Simulation summary

DFT (r2SCAN) gives V$_{14}$MoAu (P4/mmm) a ΔE$_{f}$ of -0.07 eV atom⁻¹. DFT (r2SCAN) gives Y2Pt3Ga9 (C2/c) a ΔE$_{f}$ of -0.71 eV atom⁻¹. r2SCAN+U gives GaWMoO$_{6}$ (Pc) a ΔE$_{f}$ of -2.11 eV atom⁻¹. DFT (r2SCAN) predicts that ScRuRhIn (Pmmm) has a ΔE$_{f}$ of -0.65 eV atom⁻¹. r2SCAN+rVV10 predicts that AuAsTe2 (P2) has a ΔE$_{f}$ of 0.07 eV atom⁻¹. r2SCAN+rVV10 predicts that Ba7As4O (C2/m) has a ΔE$_{f}$ of -1.55 eV atom⁻¹. r2SCAN+U gives Cr$_{2}$Ti$_{4}$O$_{11}$ (P-1) a ΔE$_{f}$ of -3.00 eV atom⁻¹. DFT (r2SCAN) predicts that LaMg$_{3}$In$_{2}$ (C2/m) has a ΔE$_{f}$ of -0.36 eV atom⁻¹. r2SCAN+rVV10 gives Ra$_{2}$ThS$_{4}$ (Pbam) a ΔE$_{f}$ of -2.33 eV atom⁻¹. DFT (r2SCAN) gives La$_{2}$PtAl$_{6}$Si$_{4}$ (R-3m) a ΔE$_{f}$ of -0.61 eV atom⁻¹. DFT (r2SCAN) gives SrIr$_{2}$Sn$_{2}$ (I4/mmm) a ΔE$_{f}$ of -0.46 eV atom⁻¹. DFT (r2SCAN) predicts that Na$_{2}$Ni$_{2}$NpSe$_{4}$ (P-1) has a ΔE$_{f}$ of -1.08 eV atom⁻¹. DFT (r2SCAN) predicts that Zr4In2CN (P-3m1) has a ΔE$_{f}$ of -1.03 eV atom⁻¹. r2SCAN+rVV10 gives K2NpBr6 (P-31m) a ΔE$_{f}$ of -1.80 eV atom⁻¹. DFT (r2SCAN) predicts that IrAu2Zn3 (Cmmm) has a ΔE$_{f}$ of -0.23 eV atom⁻¹. DFT (r2SCAN) predicts that SrCa$_{4}$Au$_{2}$ (P2$_{1}$/m) has a ΔE$_{f}$ of -0.51 eV atom⁻¹. r2SCAN+U predicts that Li$_{4}$MnCr$_{3}$(PO$_{4}$)$_{4}$ (Pm) has a ΔE$_{f}$ of -2.44 eV atom⁻¹. DFT (r2SCAN) gives Mg$_{7}$Sb (Fm-3m) a ΔE$_{f}$ of -0.08 eV atom⁻¹. DFT (r2SCAN) predicts that BaRuIrGe2 (I-4m2) has a ΔE$_{f}$ of -0.63 eV atom⁻¹. r2SCAN+rVV10 gives CsRbSnCl6 (P312) a ΔE$_{f}$ of -1.74 eV atom⁻¹. DFT (r2SCAN) predicts that Mg$_{4}$ZrPd$_{5}$ (P4/mmm) has a ΔE$_{f}$ of -0.70 eV atom⁻¹. DFT (r2SCAN) gives Ca$_{4}$Cu$_{3}$Au (Pmm2) a ΔE$_{f}$ of -0.30 eV atom⁻¹. r2SCAN+U predicts that CsMnCr$_{2}$O$_{8}$ (P-1) has a ΔE$_{f}$ of -1.88 eV atom⁻¹. DFT (r2SCAN) predicts that Au$_{2}$MnGe (Pmma) has a ΔE$_{f}$ of -0.11 eV atom⁻¹. DFT (r2SCAN) predicts that NiPtBi$_{2}$ (P-3m1) has a ΔE$_{f}$ of -0.13 eV atom⁻¹. DFT (r2SCAN) gives cesium heptafluoroxenate (P2$_{1}$3) a ΔE$_{f}$ of -1.31 eV atom⁻¹. DFT (r2SCAN) gives CuIrTeO6 (P-31c) a ΔE$_{f}$ of -0.84 eV atom⁻¹. r2SCAN+rVV10 gives Cs$_{8}$SI$_{3}$Cl$_{3}$ (R-3m) a ΔE$_{f}$ of -1.84 eV atom⁻¹. r2SCAN+rVV10 gives C$_{3}$H$_{7}$NO$_{4}$ (Pna2$_{1}$) a ΔE$_{f}$ of -0.45 eV atom⁻¹. DFT (r2SCAN) gives La$_{8}$Ir$_{4}$Au (R-3m) a ΔE$_{f}$ of -0.73 eV atom⁻¹. r2SCAN+rVV10 predicts that Ba$_{3}$Ge$_{4}$P$_{6}$ (P2$_{1}$/m) has a ΔE$_{f}$ of -0.71 eV atom⁻¹. r2SCAN+rVV10 gives Hf$_{4}$Co$_{2}$Bi$_{5}$ (P2/m) a ΔE$_{f}$ of -0.15 eV atom⁻¹.